First-principles data

formula, space group, system, method, remark, average electron effective mass [m0]
monoclinic Cd4Se3Te, Cm, -, DFT-PBEsol, doubtful: the gap is so narrow that the bands may be inverted, 0.04
beta-AlGaO3, -, -, DFT-PBE, -, 0.31
tetragonal CaFCl, P4/nmm, -0.75% (001) biaxial strain, DFT-PBE, -, 0.71
orthorhombic MoZrHf2O8, Amm2, -, DFT (LDA), doubtful: the gap is so narrow that the bands may be inverted, 1.08
trigonal AlGa2In3As6, P3m1, -, DFT-r2SCAN, -, 0.04
rhombohedral Ba3AsPO8, R3m, uniaxially strained by +4.5% along [0001], GLLB-SC, -, 0.56
beta-NaFeO2-type zinc germanium dinitride, -, uniaxially strained by +3% along [010], DFT-PBE, -, 0.16
palmierite-type strontium orthovanadate, -, -, vdW-DF, -, 2.30
hexagonal MoWS2Se2, P-6m2, -, DFT (LDA), -, 0.63
Zn2InAl3O8, R-3m, +2.4% shear strain between [1-100] and [0001], DFT-PBEsol, -, 0.30
triclinic In2AgRbBr8, P-1, under 1 GPa, DFT-PBEsol, -, 0.34
GaS, -, sheet, PBE+D3(BJ), -, 0.54
monoclinic ZnMg3S4, C2/m, -2.4% (010) biaxial strain, DFT-PBEsol, doubtful, 0.33
rhombohedral PbBaF2Br2, R-3m, -, DFT-PBE, -, 0.89
trigonal Al3Ga2YN6, P3m1, "under biaxial strain of +3% in the (11-20) plane, other dimensions fixed", DFT-PBE, -, 0.20
orthorhombic Ti3ZrO8, C222, uniaxially strained by +0.5% along [010], rev-vdW-DF2, -, 0.67
monoclinic GeSiN2O, P2_1, -, DFT-PBE, -, 0.42
monoclinic PbSi2N4, P2_1/m, -, GFN1-xTB (tight binding), -, 0.62
rhombohedral Ga5Y2N7, R-3m, -, DFT (LDA), -, 0.26
orthorhombic Ta2O5 (tantalum(V) oxide), Pmmn, uniaxially strained by -1.5% along [010], DFT-r2SCAN, -, 0.50
AuCl (gold monochloride), -, "2D sheet, -0.5% in-plane biaxial strain", PBE+D3, -, 2.57
InGaAl3P5, Imm2, -, revPBE+D3(BJ), -, 0.38
SrI2, Fm-3m, "+3% biaxial strain in the (001) plane, other dimensions held", DFT-PBE, doubtful, 0.28
monoclinic PtHfS4, P2/m, -, DFT (LDA), -, 0.45